DFT results

* orthorhombic AuB$_{2}$Pt in F222, orthorhombic: LAK (remark: doubtful: it includes the strain energy of another functional's geometry) energy of mixing from PtB and AuB in the I4/mmm structure 69.73 meV/atom
* tetragonal Cu$_{4}$MnS$_{5}$ in I$\bar{4}$, tetragonal, (100) surface plane, film thickness 16.2 Å: BEEF-vdW (remark: doubtful: it includes the strain energy of another functional's geometry) surface energy 0.63 J/m²